Relaxed structures from a DFT study of the reaction N-Ta(NMe2)4* + NH3 + NH3 → N-Ta(NH2)(NMe2)3* + HNMe2 + NH3 (co-reactant's ligand exchange; following N-H* + Ta(NMe2)5 → N-Ta(NMe2)4* + HNMe2; the grafted Ta is bonded to one NH of the surface) on β-Si3N4(0001) with 6.0 NH2 and 6.0 NH per nm²

They can include metastable forms, forms that only their symmetry keeps from distorting, and reference structures, such as a clean host or a free molecule. Many lattices were held, and may come from another functional. Learned potentials proposed many of the starting structures, and made any amorphous part.

A slab (8 C, 74 H, 75 N, 45 Si and 1 Ta atoms), relaxed in r2SCAN+rVV10 with the first 60 atoms held:
203
Lattice="13.1581 0 0 -6.5791 11.3953 0 0 0 27.5" pbc="T T F"
H 10.907 0.976 6
H 6.859 1.361 6
H 1.971 1.461 6
H 4.328 4.775 6
H 0.28 5.159 6
H 8.55 5.26 6
H -2.251 8.573 6
H 6.859 8.958 6
H 1.971 9.058 6
H 4.546 1.866 6.36
H -0.657 2.727 6.36
H 9.268 3.005 6.359
H -2.033 5.664 6.36
H 5.922 6.525 6.36
H 2.69 6.803 6.359
H 4.546 9.463 6.36
H -0.657 10.323 6.36
H -3.89 10.602 6.359
N 8.772 0 7.197
Si 10.487 0.212 7.197
Si 7.731 1.378 7.197
Si 1.52 2.207 7.197
N -0.203 2.392 7.197
N 4.609 2.426 7.197
N 8.752 2.779 7.197
N 2.193 3.798 7.197
Si 3.908 4.011 7.197
Si 1.152 5.177 7.197
Si 8.099 6.006 7.197
N -1.97 6.225 7.197
N 6.376 6.19 7.197
N 2.173 6.577 7.197
N -4.386 7.597 7.197
Si -2.672 7.809 7.197
Si 7.731 8.975 7.197
Si 1.52 9.804 7.197
N -0.203 9.989 7.197
N 4.609 10.023 7.197
N -4.406 10.375 7.197
N 4.386 0 8.649
N 10.985 1.02 8.649
N 1.97 1.372 8.649
N 6.782 1.406 8.649
Si 5.059 1.591 8.649
Si -1.152 2.42 8.649
Si 9.251 3.586 8.649
N -2.193 3.798 8.649
N 4.406 4.818 8.649
N 0.203 5.205 8.649
N 8.549 5.171 8.649
Si -1.52 5.39 8.649
Si 5.427 6.218 8.649
Si 2.672 7.384 8.649
N 4.386 7.597 8.649
N -2.173 8.617 8.649
N 1.97 8.969 8.649
N 6.782 9.003 8.649
Si 5.059 9.188 8.649
Si -1.152 10.017 8.649
Si -3.908 11.183 8.649
Si 10.49 0.198 10.094
Si 7.741 1.387 10.098
Si 1.506 2.211 10.099
N -0.216 2.395 10.09
N 4.613 2.412 10.09
N 8.761 2.79 10.091
N 2.191 3.803 10.128
Si 3.911 3.996 10.097
Si 1.158 5.196 10.103
Si 8.081 6.007 10.1
N -1.964 6.211 10.093
N 6.356 6.193 10.097
N 2.176 6.604 10.107
N 8.77 7.598 10.13
Si -2.666 7.796 10.097
Si 7.735 8.987 10.101
Si 1.509 9.797 10.127
N -0.217 9.978 10.098
N 4.608 10.004 10.095
N -4.401 10.388 10.091
N 2.193 11.39 10.13
N 10.993 1.003 11.534
N 1.956 1.375 11.549
N 6.796 1.426 11.547
Si 5.078 1.577 11.543
Si -1.162 2.408 11.548
Si 9.249 3.604 11.549
Si -3.907 11.199 11.547
N -2.191 3.798 11.638
N 4.407 4.796 11.55
N 0.215 5.228 11.556
N 8.523 5.172 11.553
Si -1.506 5.384 11.554
Si 5.405 6.204 11.555
Si 2.653 7.41 11.581
N -2.168 8.592 11.552
N 1.937 8.982 11.62
N 6.785 9.019 11.552
Si 5.064 9.182 11.558
Si -1.16 9.996 11.558
N -2.188 11.387 11.634
N 4.376 7.595 11.661
N -0.153 2.422 12.925
N 4.556 2.43 12.92
N 8.76 2.742 12.934
N -2.034 6.241 12.935
N 6.404 6.21 12.94
N 4.55 10.057 12.937
N -4.398 10.322 12.925
Si 10.469 0.245 12.996
Si 7.726 1.387 13.009
Si 1.537 2.207 13.01
Si 3.9 3.999 13.001
Si 1.142 5.155 13.018
Si 8.098 5.999 13.014
N 2.168 6.532 12.972
Si -2.713 7.808 12.996
Si 7.722 8.97 13.006
N -0.174 10.034 12.959
Si 1.525 9.838 13.108
N 8.769 0.025 13.162
N 2.195 3.797 13.169
N 8.745 7.59 13.163
H 4.155 1.8 13.615
H 9.527 2.662 13.606
H -0.495 3.091 13.616
H -2.462 5.606 13.611
H 2.954 6.415 13.614
H 6.067 6.89 13.621
H -3.641 10.262 13.608
H -0.517 10.765 13.587
H 4.216 9.44 13.674
N 10.903 1.164 14.377
N 6.731 1.324 14.41
N 2.095 1.378 14.423
N 4.36 4.861 14.414
N 0.129 5.059 14.413
N 8.663 5.179 14.427
N -2.288 8.729 14.385
N 6.746 8.941 14.432
H -1.307 8.964 14.436
H 1.782 0.424 14.55
H 11.89 1.337 14.51
H -0.543 5.808 14.522
H 6.079 2.077 14.578
H 8.386 4.215 14.552
H 5.34 5.063 14.553
H 1.676 8.104 14.572
H 6.101 9.709 14.57
N 1.894 9.104 14.668
H 3.689 7.394 15.142
H 10.481 0.724 15.193
H 7.219 1.037 15.249
H 1.998 1.916 15.276
H 3.911 4.548 15.264
H 0.658 4.932 15.268
H 8.574 5.71 15.284
H -2.629 8.364 15.265
H 7.281 8.763 15.273
H -0.428 10.055 15.485
H 5.358 7.337 15.693
C 4.313 7.343 16.029
H -0.383 7.826 16.015
H 5.509 0.036 16.368
H 4.111 6.382 16.525
C -0.639 10.426 16.48
Ta 2.251 9.387 16.668
H 11.714 0.877 16.84
H 9.805 1.918 16.773
H -0.266 6.261 16.826
H 5.299 10.509 16.769
C -0.023 7.33 16.918
N 4.069 8.466 16.92
H -1.416 9.793 16.94
N 3.31 11.205 16.919
H 8.242 1.129 17.057
N 1.396 7.532 17.104
C 4.732 11.322 17.218
C 9.301 1.091 17.297
N 0.582 10.455 17.266
H 6.066 8.412 17.594
H 1.713 5.523 17.673
H -0.629 7.714 17.765
C 1.886 6.551 18.039
C 5.036 8.395 17.988
H 2.956 6.662 18.211
H 6.371 0.702 18.321
H 4.928 11.335 18.307
H 9.416 1.299 18.379
C 0.265 11.119 18.511
H 4.953 7.448 18.558
H 4.952 9.224 18.691
H 1.379 6.613 19.023
N 2.445 9.308 19.075
H -0.459 10.539 19.11
H 1.14 11.309 19.129
H 3.053 8.535 19.321
H 2.867 10.146 19.464
H 1.562 9.139 19.569
H -0.655 8.121 19.839
N -0.087 8.359 20.648
H 0.028 7.502 21.178
H -0.642 8.987 21.22

A slab (8 C, 74 H, 75 N, 45 Si and 1 Ta atoms), relaxed in r2SCAN+rVV10 with the first 60 atoms held:
203
Lattice="13.1581 0 0 -6.5791 11.3953 0 0 0 27.5" pbc="T T F"
H 10.907 0.976 6
H 6.859 1.361 6
H 1.971 1.461 6
H 4.328 4.775 6
H 0.28 5.159 6
H 8.55 5.26 6
H -2.251 8.573 6
H 6.859 8.958 6
H 1.971 9.058 6
H 4.546 1.866 6.36
H -0.657 2.727 6.36
H 9.268 3.005 6.359
H -2.033 5.664 6.36
H 5.922 6.525 6.36
H 2.69 6.803 6.359
H 4.546 9.463 6.36
H -0.657 10.323 6.36
H -3.89 10.602 6.359
N 8.772 0 7.197
Si 10.487 0.212 7.197
Si 7.731 1.378 7.197
Si 1.52 2.207 7.197
N -0.203 2.392 7.197
N 4.609 2.426 7.197
N 8.752 2.779 7.197
N 2.193 3.798 7.197
Si 3.908 4.011 7.197
Si 1.152 5.177 7.197
Si 8.099 6.006 7.197
N -1.97 6.225 7.197
N 6.376 6.19 7.197
N 2.173 6.577 7.197
N -4.386 7.597 7.197
Si -2.672 7.809 7.197
Si 7.731 8.975 7.197
Si 1.52 9.804 7.197
N -0.203 9.989 7.197
N 4.609 10.023 7.197
N -4.406 10.375 7.197
N 4.386 0 8.649
N 10.985 1.02 8.649
N 1.97 1.372 8.649
N 6.782 1.406 8.649
Si 5.059 1.591 8.649
Si -1.152 2.42 8.649
Si 9.251 3.586 8.649
N -2.193 3.798 8.649
N 4.406 4.818 8.649
N 0.203 5.205 8.649
N 8.549 5.171 8.649
Si -1.52 5.39 8.649
Si 5.427 6.218 8.649
Si 2.672 7.384 8.649
N 4.386 7.597 8.649
N -2.173 8.617 8.649
N 1.97 8.969 8.649
N 6.782 9.003 8.649
Si 5.059 9.188 8.649
Si -1.152 10.017 8.649
Si -3.908 11.183 8.649
Si 10.49 0.197 10.097
Si 7.741 1.387 10.097
Si 1.505 2.21 10.099
N -0.218 2.389 10.093
N 4.612 2.413 10.086
N 8.763 2.789 10.087
N 2.192 3.802 10.128
Si 3.912 3.997 10.097
Si 1.161 5.196 10.101
Si 8.082 6.007 10.1
N -1.962 6.211 10.093
N 6.357 6.193 10.096
N 2.177 6.605 10.107
N 8.769 7.597 10.131
Si -2.667 7.795 10.098
Si 7.734 8.987 10.101
Si 1.507 9.797 10.131
N -0.217 9.98 10.096
N 4.611 10.004 10.099
N -4.403 10.387 10.09
N 2.193 11.389 10.133
N 10.989 0.996 11.544
N 1.949 1.373 11.55
N 6.793 1.428 11.544
Si 5.074 1.575 11.536
Si 9.258 3.604 11.541
N 8.533 5.173 11.55
Si -1.168 10 11.549
Si -3.912 11.199 11.546
Si -1.161 2.399 11.554
N -2.183 3.796 11.634
N 4.41 4.796 11.551
N 0.22 5.224 11.553
Si -1.5 5.382 11.551
Si 5.408 6.205 11.556
Si 2.652 7.413 11.581
N -2.168 8.592 11.553
N 1.927 8.982 11.627
N 6.789 9.02 11.558
Si 5.067 9.184 11.564
N -2.196 11.388 11.623
N 4.377 7.597 11.664
N -0.159 2.403 12.937
N 4.541 2.422 12.909
N 8.781 2.729 12.916
N -2.021 6.239 12.934
N 6.42 6.215 12.934
N -0.192 10.047 12.946
N 4.549 10.056 12.947
N -4.393 10.321 12.928
Si 10.455 0.237 13.006
Si 7.727 1.39 13.001
Si 1.534 2.201 13.014
Si 3.898 3.995 12.999
Si 1.145 5.151 13.013
Si 8.115 6.001 13.013
N 2.172 6.525 12.967
Si -2.686 7.81 13.009
Si 7.732 8.964 13.009
Si 1.495 9.828 13.123
N 8.753 0.015 13.179
N 2.194 3.791 13.17
N 8.766 7.592 13.175
H 4.133 1.791 13.6
H 9.547 2.654 13.589
H -0.503 3.071 13.629
H -2.435 5.606 13.619
H 2.952 6.44 13.619
H 6.084 6.889 13.621
H -3.633 10.27 13.609
H -0.574 10.72 13.608
H 4.199 9.433 13.673
N 10.854 1.161 14.399
N 2.109 1.373 14.42
N 6.732 1.434 14.404
H 6.059 2.189 14.445
N 4.381 4.843 14.41
N 0.135 5.049 14.408
N 8.668 5.166 14.422
N -2.249 8.704 14.418
N 6.748 8.928 14.431
H 8.389 4.199 14.525
H 5.363 5.053 14.526
H -0.517 5.81 14.549
H 1.567 8.057 14.511
H -1.266 8.912 14.544
H 1.794 0.422 14.56
H 11.828 1.32 14.617
H 6.113 9.703 14.576
N 1.794 9.049 14.668
H 4.795 7.61 15.127
H 10.333 0.805 15.193
H 7.265 1.369 15.262
H 2.051 1.915 15.273
H 3.951 4.532 15.271
H 0.669 4.883 15.252
H 8.562 5.683 15.286
H -2.659 8.344 15.27
H 7.27 8.719 15.273
H 3.198 6.947 15.545
H -0.285 10.893 15.539
C 4.131 7.326 15.952
H -0.615 7.555 16.414
H -1.695 10.221 16.375
H 4.608 6.486 16.481
C -0.711 10.69 16.517
Ta 2.015 9.236 16.702
H 4.872 10.778 16.74
H -0.168 5.887 16.815
N 3.901 8.443 16.863
H 5.672 0.276 16.989
H 11.046 1.088 17.018
H 8.891 1.833 16.977
N 2.807 11.17 16.96
C -0.07 6.936 17.129
N 1.326 7.327 17.212
C 10.778 0.052 17.275
H 5.962 8.483 17.274
N 0.157 9.856 17.318
H 7.555 0.737 17.41
C 8.628 0.894 17.495
H 1.985 5.341 17.563
C 4.995 8.474 17.803
C 2.012 6.349 18.019
H -0.584 7.002 18.104
H 3.057 6.618 18.172
H -1.53 9.269 18.424
H 4.995 9.358 18.442
H 4.396 11.363 18.363
H 5.013 7.578 18.452
H 8.862 1.064 18.563
C -0.496 9.616 18.581
H 1.539 6.23 19.016
N 2.39 9.338 19.107
H 0.017 8.86 19.176
H -0.57 10.539 19.185
H 3.375 9.504 19.285
H 2.173 8.441 19.533
H 1.886 10.059 19.632
H 7.318 0.827 20.256
N 7.789 0.246 20.943
H 8.496 0.831 21.376
H 7.105 0.032 21.661

A slab (8 C, 74 H, 75 N, 45 Si and 1 Ta atoms), relaxed in r2SCAN+rVV10 with the first 60 atoms held:
203
Lattice="13.1581 0 0 -6.5791 11.3953 0 0 0 27.5" pbc="T T F"
H 10.907 0.976 6
H 6.859 1.361 6
H 1.971 1.461 6
H 4.328 4.775 6
H 0.28 5.159 6
H 8.55 5.26 6
H -2.251 8.573 6
H 6.859 8.958 6
H 1.971 9.058 6
H 4.546 1.866 6.36
H -0.657 2.727 6.36
H 9.268 3.005 6.359
H -2.033 5.664 6.36
H 5.922 6.525 6.36
H 2.69 6.803 6.359
H 4.546 9.463 6.36
H -0.657 10.323 6.36
H -3.89 10.602 6.359
N 8.772 0 7.197
Si 10.487 0.212 7.197
Si 7.731 1.378 7.197
Si 1.52 2.207 7.197
N -0.203 2.392 7.197
N 4.609 2.426 7.197
N 8.752 2.779 7.197
N 2.193 3.798 7.197
Si 3.908 4.011 7.197
Si 1.152 5.177 7.197
Si 8.099 6.006 7.197
N -1.97 6.225 7.197
N 6.376 6.19 7.197
N 2.173 6.577 7.197
N -4.386 7.597 7.197
Si -2.672 7.809 7.197
Si 7.731 8.975 7.197
Si 1.52 9.804 7.197
N -0.203 9.989 7.197
N 4.609 10.023 7.197
N -4.406 10.375 7.197
N 4.386 0 8.649
N 10.985 1.02 8.649
N 1.97 1.372 8.649
N 6.782 1.406 8.649
Si 5.059 1.591 8.649
Si -1.152 2.42 8.649
Si 9.251 3.586 8.649
N -2.193 3.798 8.649
N 4.406 4.818 8.649
N 0.203 5.205 8.649
N 8.549 5.171 8.649
Si -1.52 5.39 8.649
Si 5.427 6.218 8.649
Si 2.672 7.384 8.649
N 4.386 7.597 8.649
N -2.173 8.617 8.649
N 1.97 8.969 8.649
N 6.782 9.003 8.649
Si 5.059 9.188 8.649
Si -1.152 10.017 8.649
Si -3.908 11.183 8.649
Si 10.491 0.199 10.099
Si 7.74 1.389 10.099
Si 1.505 2.209 10.1
N -0.219 2.389 10.094
N 4.616 2.415 10.092
N 8.762 2.789 10.092
N 2.192 3.801 10.128
Si 3.912 3.998 10.099
Si 1.16 5.192 10.1
Si 8.084 6.007 10.101
N -1.963 6.211 10.092
N 6.357 6.191 10.097
N 2.18 6.598 10.103
N 8.771 7.597 10.123
Si -2.667 7.796 10.097
Si 7.738 8.987 10.099
Si 1.507 9.801 10.115
N -0.217 9.985 10.095
N 4.611 10.005 10.098
N -4.4 10.39 10.092
N 2.192 11.391 10.132
N -2.167 8.598 11.548
Si -1.168 10.004 11.55
Si -3.91 11.203 11.549
N 4.387 0.002 11.637
N 10.987 0.998 11.55
N 1.952 1.378 11.553
N 6.796 1.425 11.551
Si 5.078 1.587 11.551
Si -1.164 2.403 11.555
Si 9.249 3.602 11.552
N -2.19 3.796 11.64
N 4.404 4.802 11.554
N 0.216 5.222 11.55
N 8.53 5.172 11.551
Si -1.505 5.382 11.551
Si 5.414 6.203 11.559
Si 2.661 7.404 11.571
N 1.941 8.976 11.595
N 6.792 9.019 11.551
Si 5.074 9.182 11.559
N 4.382 7.595 11.663
N -0.162 2.41 12.937
N 4.558 2.447 12.931
N 8.759 2.734 12.934
N -2.016 6.247 12.929
N 6.419 6.206 12.941
N -0.178 10.031 12.939
N 4.562 10.053 12.941
N -4.397 10.327 12.93
Si 10.47 0.233 13.015
Si 7.727 1.377 13.012
Si 1.532 2.206 13.016
Si 3.892 4.015 13.01
Si 1.135 5.156 13.014
Si 8.117 6.004 13.014
N 2.167 6.53 12.963
Si -2.688 7.815 13.004
Si 7.735 8.964 13.004
N 8.768 7.594 13.138
Si 1.512 9.827 13.062
N 8.766 0.006 13.177
N 2.187 3.798 13.174
H 4.145 1.814 13.618
H 9.51 2.687 13.625
H -0.507 3.08 13.626
H -2.434 5.617 13.616
H 2.945 6.429 13.619
H 6.09 6.891 13.623
H -3.639 10.274 13.612
H -0.533 10.717 13.605
H 4.262 9.43 13.685
N 10.885 1.128 14.424
N 6.731 1.325 14.415
N 2.1 1.378 14.425
N 4.328 4.913 14.419
N 0.119 5.074 14.405
N 8.689 5.214 14.438
H 1.613 7.988 14.382
N -2.271 8.693 14.427
N 6.777 8.895 14.435
H 1.791 0.422 14.547
H 6.071 2.081 14.546
H -0.535 5.835 14.534
H 11.867 1.303 14.594
H 8.378 4.271 14.63
H 5.31 5.113 14.56
H -1.286 8.814 14.618
N 1.841 8.978 14.568
H 6.182 9.683 14.654
H 10.43 0.717 15.234
H -2.773 8.358 15.243
H 7.317 8.594 15.24
H 7.25 1.132 15.263
H 2.005 1.909 15.282
H 3.884 4.593 15.27
H 0.63 4.89 15.258
H 8.664 5.806 15.261
H 4.316 7.635 15.339
H -0.847 10.593 15.589
C 4.553 7.598 16.403
H 5.554 8.034 16.541
Ta 1.916 9.199 16.537
H -0.89 6.547 16.75
H 4.628 6.535 16.692
C -0.884 10.674 16.672
H 9.364 1.685 16.814
H 5.55 0.346 16.912
H 4.92 10.234 16.943
H 11.37 0.603 17.024
H 1.06 5.356 17.042
H -1.791 10.149 17.023
N 2.934 10.969 17.005
N -4.239 7.65 17.104
H 7.841 0.852 17.197
H 2.628 6.161 17.229
N 0.963 7.463 17.218
N 3.573 8.296 17.201
H -0.997 8.241 17.259
N 0.31 10.159 17.296
C 8.915 0.851 17.377
H -3.431 7.093 17.368
C -0.468 7.306 17.431
H -4.049 8.595 17.424
C 4.345 11.055 17.371
C 1.585 6.189 17.537
H 8.142 7.31 17.663
H 9.078 1.073 18.446
H -0.693 6.959 18.456
H 4.478 11.041 18.466
H 1.533 5.958 18.616
C 3.896 8.222 18.605
C 0.243 10.312 18.732
H 4.915 8.594 18.798
H 3.855 7.184 18.975
H 0.022 11.353 19.013
H 3.204 8.812 19.212
H -0.553 9.682 19.167
H 1.185 10.034 19.214
H 1.086 7.763 19.75
N 1.208 7.828 20.758
H 1.508 6.911 21.073
H 0.284 7.978 21.151

A slab (8 C, 68 H, 73 N, 45 Si and 1 Ta atoms), relaxed in r2SCAN+rVV10 with the first 60 atoms held:
195
Lattice="13.1581 0 0 -6.5791 11.3953 0 0 0 27.5" pbc="T T F"
H 10.907 0.976 6
H 6.859 1.361 6
H 1.971 1.461 6
H 4.328 4.775 6
H 0.28 5.159 6
H 8.55 5.26 6
H -2.251 8.573 6
H 6.859 8.958 6
H 1.971 9.058 6
H 4.546 1.866 6.36
H -0.657 2.727 6.36
H 9.268 3.005 6.359
H -2.033 5.664 6.36
H 5.922 6.525 6.36
H 2.69 6.803 6.359
H 4.546 9.463 6.36
H -0.657 10.323 6.36
H -3.89 10.602 6.359
N 8.772 0 7.197
Si 10.487 0.212 7.197
Si 7.731 1.378 7.197
Si 1.52 2.207 7.197
N -0.203 2.392 7.197
N 4.609 2.426 7.197
N 8.752 2.779 7.197
N 2.193 3.798 7.197
Si 3.908 4.011 7.197
Si 1.152 5.177 7.197
Si 8.099 6.006 7.197
N -1.97 6.225 7.197
N 6.376 6.19 7.197
N 2.173 6.577 7.197
N -4.386 7.597 7.197
Si -2.672 7.809 7.197
Si 7.731 8.975 7.197
Si 1.52 9.804 7.197
N -0.203 9.989 7.197
N 4.609 10.023 7.197
N -4.406 10.375 7.197
N 4.386 0 8.649
N 10.985 1.02 8.649
N 1.97 1.372 8.649
N 6.782 1.406 8.649
Si 5.059 1.591 8.649
Si -1.152 2.42 8.649
Si 9.251 3.586 8.649
N -2.193 3.798 8.649
N 4.406 4.818 8.649
N 0.203 5.205 8.649
N 8.549 5.171 8.649
Si -1.52 5.39 8.649
Si 5.427 6.218 8.649
Si 2.672 7.384 8.649
N 4.386 7.597 8.649
N -2.173 8.617 8.649
N 1.97 8.969 8.649
N 6.782 9.003 8.649
Si 5.059 9.188 8.649
Si -1.152 10.017 8.649
Si -3.908 11.183 8.649
Si 10.491 0.199 10.1
Si 7.74 1.389 10.1
Si 1.505 2.209 10.1
N -0.219 2.389 10.094
N 4.616 2.414 10.092
N 8.761 2.79 10.092
N 2.192 3.8 10.127
Si 3.912 3.998 10.099
Si 1.16 5.191 10.1
Si 8.084 6.006 10.102
N -1.964 6.211 10.092
N 6.358 6.191 10.096
N 2.18 6.596 10.1
N -4.387 7.597 10.13
Si -2.666 7.796 10.099
Si 7.738 8.988 10.1
Si 1.507 9.8 10.115
N -0.218 9.984 10.094
N 4.613 10.006 10.097
N -4.4 10.389 10.092
N 2.193 11.391 10.133
Si -3.909 11.202 11.549
N 4.387 0.002 11.635
N 10.99 0.996 11.553
N 1.951 1.376 11.553
N 6.796 1.424 11.551
Si 5.077 1.587 11.551
Si -1.163 2.402 11.557
Si 9.25 3.601 11.551
N -2.19 3.795 11.64
N 4.408 4.799 11.554
N 0.215 5.221 11.55
N 8.529 5.172 11.554
Si -1.505 5.381 11.551
Si 5.414 6.203 11.558
Si 2.662 7.403 11.567
N -2.168 8.598 11.552
N 1.94 8.974 11.592
N 6.793 9.02 11.554
Si 5.073 9.181 11.558
Si -1.167 10.005 11.55
N 4.383 7.595 11.659
N -0.162 2.41 12.94
N 4.56 2.446 12.932
N 8.766 2.724 12.931
N -2.024 6.244 12.928
N 6.42 6.215 12.94
N -0.174 10.038 12.937
N 4.554 10.048 12.94
N -4.392 10.323 12.929
Si 10.469 0.23 13.017
Si 7.727 1.372 13.012
Si 1.532 2.205 13.017
Si 3.893 4.014 13.01
Si 1.137 5.153 13.014
Si 8.116 6.004 13.018
N 2.173 6.523 12.956
Si -2.685 7.816 13.009
Si 7.734 8.966 13.007
Si 1.515 9.821 13.063
N 8.766 0.002 13.177
N 2.189 3.795 13.169
N 8.768 7.595 13.172
H 4.145 1.813 13.618
H 9.524 2.667 13.613
H -0.504 3.081 13.63
H -2.434 5.612 13.617
H 2.951 6.423 13.612
H 6.086 6.898 13.62
H -3.634 10.275 13.612
H -0.524 10.73 13.6
H 4.216 9.421 13.666
H 1.64 7.963 14.332
N 10.88 1.127 14.427
N 6.734 1.329 14.419
N 2.104 1.379 14.425
N 4.328 4.915 14.416
N 0.122 5.079 14.405
N 8.68 5.175 14.423
N -2.239 8.709 14.416
N 6.746 8.922 14.421
H 6.07 2.082 14.54
H -0.528 5.848 14.518
H -1.249 8.876 14.547
N 1.859 8.95 14.545
H 1.791 0.427 14.562
H 11.858 1.312 14.605
H 8.389 4.216 14.556
H 5.308 5.114 14.565
H 6.12 9.701 14.576
H 10.417 0.733 15.24
H 7.257 1.154 15.269
H 2.03 1.918 15.278
H 3.871 4.616 15.268
H 0.645 4.941 15.262
H 8.635 5.705 15.283
H -2.658 8.357 15.268
H 7.264 8.701 15.262
H 4.37 7.574 15.39
H -0.765 10.697 15.651
C 4.586 7.542 16.46
Ta 1.912 9.088 16.527
H 5.573 8.003 16.62
C -0.849 10.628 16.734
H -0.83 6.264 16.758
H 4.682 6.482 16.752
H 9.239 1.591 16.906
H 4.885 10.198 16.921
H 11.288 0.562 17.04
H -0.996 8.009 17.02
H -1.794 10.111 16.974
N 2.881 10.876 17.036
H 5.629 0.263 17.118
H 1.132 5.188 17.117
N 0.992 7.3 17.079
H 2.685 6.039 17.2
N 3.574 8.219 17.231
H 7.752 0.698 17.293
C -0.433 7.126 17.318
N 0.282 9.955 17.321
C 4.295 10.994 17.375
C 8.828 0.726 17.453
C 1.644 6.079 17.517
H -0.643 6.923 18.383
H 9.005 0.929 18.524
H 4.45 10.964 18.466
H 1.609 5.965 18.615
C 3.862 8.151 18.644
C 0.18 9.934 18.762
H 4.864 8.551 18.866
H 3.836 7.113 19.013
H -0.757 9.457 19.089
H 3.14 8.733 19.224
H 1.004 9.37 19.212
H 0.2 10.951 19.186

A slab (6 C, 64 H, 73 N, 45 Si and 1 Ta atoms), relaxed in r2SCAN+rVV10 with the first 60 atoms held:
189
Lattice="13.1581 0 0 -6.5791 11.3953 0 0 0 27.5" pbc="T T F"
H 10.907 0.976 6
H 6.859 1.361 6
H 1.971 1.461 6
H 4.328 4.775 6
H 0.28 5.159 6
H 8.55 5.26 6
H -2.251 8.573 6
H 6.859 8.958 6
H 1.971 9.058 6
H 4.546 1.866 6.36
H -0.657 2.727 6.36
H 9.268 3.005 6.359
H -2.033 5.664 6.36
H 5.922 6.525 6.36
H 2.69 6.803 6.359
H 4.546 9.463 6.36
H -0.657 10.323 6.36
H -3.89 10.602 6.359
N 8.772 0 7.197
Si 10.487 0.212 7.197
Si 7.731 1.378 7.197
Si 1.52 2.207 7.197
N -0.203 2.392 7.197
N 4.609 2.426 7.197
N 8.752 2.779 7.197
N 2.193 3.798 7.197
Si 3.908 4.011 7.197
Si 1.152 5.177 7.197
Si 8.099 6.006 7.197
N -1.97 6.225 7.197
N 6.376 6.19 7.197
N 2.173 6.577 7.197
N -4.386 7.597 7.197
Si -2.672 7.809 7.197
Si 7.731 8.975 7.197
Si 1.52 9.804 7.197
N -0.203 9.989 7.197
N 4.609 10.023 7.197
N -4.406 10.375 7.197
N 4.386 0 8.649
N 10.985 1.02 8.649
N 1.97 1.372 8.649
N 6.782 1.406 8.649
Si 5.059 1.591 8.649
Si -1.152 2.42 8.649
Si 9.251 3.586 8.649
N -2.193 3.798 8.649
N 4.406 4.818 8.649
N 0.203 5.205 8.649
N 8.549 5.171 8.649
Si -1.52 5.39 8.649
Si 5.427 6.218 8.649
Si 2.672 7.384 8.649
N 4.386 7.597 8.649
N -2.173 8.617 8.649
N 1.97 8.969 8.649
N 6.782 9.003 8.649
Si 5.059 9.188 8.649
Si -1.152 10.017 8.649
Si -3.908 11.183 8.649
Si 10.491 0.2 10.102
Si 7.739 1.389 10.101
Si 1.505 2.208 10.101
N -0.219 2.389 10.094
N 4.614 2.413 10.092
N 8.762 2.79 10.09
N 2.193 3.799 10.13
Si 3.913 3.997 10.099
Si 1.161 5.191 10.101
Si 8.085 6.007 10.1
N -1.96 6.214 10.093
N 6.359 6.189 10.095
N 2.184 6.593 10.098
N 8.77 7.597 10.129
Si -2.667 7.798 10.101
Si 7.737 8.987 10.101
Si 1.507 9.801 10.111
N -0.218 9.987 10.096
N 4.615 10.007 10.096
N -4.402 10.389 10.092
N 2.192 11.393 10.134
Si 5.071 1.581 11.548
Si 9.259 3.605 11.544
N 10.989 0.999 11.555
N 1.947 1.375 11.555
N 6.791 1.429 11.555
Si -1.163 2.403 11.556
N -2.183 3.801 11.635
N 4.413 4.796 11.555
N 0.221 5.227 11.556
N 8.534 5.173 11.551
Si -1.499 5.388 11.553
Si 5.417 6.203 11.558
Si 2.667 7.403 11.562
N -2.173 8.6 11.555
N 1.946 8.973 11.578
N 6.793 9.019 11.555
Si 5.073 9.184 11.559
Si -1.168 10.005 11.552
Si -3.915 11.199 11.551
N -2.198 11.394 11.635
N 4.387 7.595 11.656
N -0.165 2.41 12.942
N 4.546 2.434 12.931
N 8.788 2.721 12.918
N -2.012 6.25 12.934
N 6.424 6.214 12.939
N -0.168 10.025 12.929
N 4.551 10.052 12.939
N -4.4 10.322 12.934
Si 10.462 0.232 13.02
Si 7.73 1.383 13.009
Si 1.529 2.203 13.019
Si 3.892 4.008 13.008
Si 1.144 5.157 13.019
Si 8.122 6.003 13.015
N 2.198 6.512 12.952
Si -2.678 7.82 13.018
Si 7.731 8.96 13.011
Si 1.519 9.812 13.052
N 8.756 0.007 13.178
N 2.188 3.792 13.177
N 8.773 7.593 13.173
H 4.119 1.802 13.61
H 9.549 2.663 13.597
H -0.51 3.08 13.631
H -2.42 5.616 13.623
H 2.995 6.381 13.581
H 6.095 6.906 13.614
H 4.167 9.426 13.645
H -3.641 10.274 13.615
H -0.569 10.562 13.693
H 1.924 7.948 14.293
N 10.874 1.124 14.437
N 2.098 1.372 14.425
N 6.763 1.479 14.447
H 6.067 2.217 14.405
N 4.339 4.906 14.411
N 0.139 5.088 14.42
N 8.686 5.168 14.418
N -2.257 8.706 14.437
N 6.734 8.896 14.417
H 8.394 4.206 14.532
H 5.316 5.137 14.535
N 1.962 8.957 14.495
H 1.785 0.419 14.557
H 11.85 1.302 14.629
H -0.508 5.853 14.563
H -1.284 8.902 14.643
H 6.077 9.65 14.567
H 4.159 7.891 15.245
H 10.383 0.779 15.255
H 7.363 1.625 15.255
H 2.032 1.906 15.281
H 3.912 4.594 15.273
H 0.637 4.871 15.273
H 8.607 5.688 15.281
H -2.735 8.38 15.268
H 7.221 8.655 15.27
H -0.226 11.307 15.636
N -0.163 10.419 16.141
C 4.275 7.736 16.317
Ta 1.554 9.377 16.412
H -1.099 10.146 16.413
H 4.43 6.66 16.492
H 5.204 8.24 16.638
H 1.329 6.407 16.93
H 4.407 10.371 17.04
H 8.743 1.782 17.147
N 3.132 8.226 17.055
N 2.41 11.075 17.131
H -0.43 6.274 17.16
H 10.823 0.726 17.289
H 7.252 0.832 17.427
C 3.812 11.138 17.535
C 8.323 0.877 17.62
C 0.492 6.734 17.55
N 0.399 8.181 17.55
H -1.658 8.325 18.054
C -0.662 8.616 18.434
C 3.317 7.91 18.458
H 0.643 6.345 18.571
H 3.401 6.822 18.619
H -0.65 9.699 18.564
H 3.919 11.014 18.624
H 8.473 0.997 18.705
H 4.247 8.358 18.844
H 2.485 8.282 19.059
H -0.556 8.15 19.426
